[DFT-LDA] PbSiC2 [P3m1], -3% biaxial strain in the (0001) plane, other dimensions held: ΔE vs. the undeformed cell = 34.22 meV atom⁻¹, mean in-plane stress σ∥ (positive = tensile) = -14.67 GPa
[PET-OMat-S (machine-learned potential)] ordered Sn0.5Ge0.25Si0.25 [Pmm2, #25], under biaxial strain of +1% in the (001) plane: ΔE vs. the undeformed cell = 1.431 meV atom⁻¹, mean in-plane stress σ∥ (positive = tensile) = 0.791 GPa
[SevenNet-0 (machine-learned potential)] NaBaBi [P-62m, #189], under biaxial strain of +0.75% in the (0001) plane: ΔE vs. the undeformed cell = 0.480 meV atom⁻¹, mean in-plane stress σ∥ (positive = tensile) = 0.262 GPa
[DFT (PBE)] Pb2GeS3 [P-3m1], -2.4% biaxial strain in the (0001) plane: ΔE vs. the undeformed cell = 8.027 meV atom⁻¹, mean in-plane stress σ∥ (positive = tensile) = -2.209 GPa